According to PBEsol, the wurtzite CdSe(10$\bar{1}$0) surface (3.7 Å film) has an average distance from each atom to its closest neighbor of 2.560 angstrom, a slab thickness between the outermost nuclei of 1.893 angstrom and a shortest interatomic distance of 2.560 angstrom.
At the PBE level, the (010) surface of Nb2TiC3 (Immm) (4.4 Å film) shows an average distance from each atom to its closest neighbor of 2.126 angstrom, a slab thickness between the outermost nuclei of 2.343 angstrom and a shortest interatomic distance of 2.110 angstrom.